* NaAl2S3I (space group Cm): mTASK (remark: doubtful) mean electron effective mass 0.56 electron masses
* BaC2 (space group C2/c), on the lattice of SrC2: HSE theoretical band gap 2.36 eV